| Formula | Symmetry | Method | Volume [Å3/atom] |
|---|---|---|---|
| tetragonal PbB2Se4 | I422 | DFT-PBEsol | 21.5 |
| monoclinic Ta2W2S7Se | Cm | rVV10 | 19.6 |
| rhombohedral Sr2SbBr | R-3m | PET-MAD-S 1.6 (machine-learned potential) | 36.8 |
| hexagonal LaLuO3 | P-6m2 | MACE-MPA-0 (machine-learned potential) | 19.9 |
| BaPo | Fm-3m | PBEsol+D3 | 43.0 |
| tetragonal BeAg2SnSe4 | I-42m | PET-OMAD-S (machine-learned potential) | 23.8 |
| orthorhombic Mg2Cd3SeSTe3 | C222_1 | hybrid DFT (HSE06) | 31.2 |
| tetragonal Eu3Bi2S4F4 | I4/mmm | rVV10 | 20.9 |